## Sc2Fe [C2/m]
r2SCAN results
Bader volume averaged over Sc sites: 16.1 Å³
Bader volume averaged over Fe sites: 28.4 Å³

## La5RhSi2 [Pnma]
r2SCAN results
Bader volume averaged over La sites: 25.8 Å³
Bader volume averaged over Rh sites: 31.6 Å³
Bader volume averaged over Si sites: 35.2 Å³